Simulation summary

Within DFT-PBEsol, a (100) slab of HfSnO4 (#65) (thickness t = 6.8 Å) is found to have a surface formation energy of 0.90 J m⁻².